{"compound": "MnSe", "space_group": "P63mc", "method": "mTASK", "remark": "not the ground state", "electron effective mass [mₑ]": 0.16}